Simulation summary

DFT (r2SCAN) predicts that Ti5ZrN in Cm has a density of states within about 0.4 eV of the Fermi level of 0.898 states/eV per atom and an energy of mixing from Zr6N and Ti6N in the P-31m structure of 27.49 meV/atom.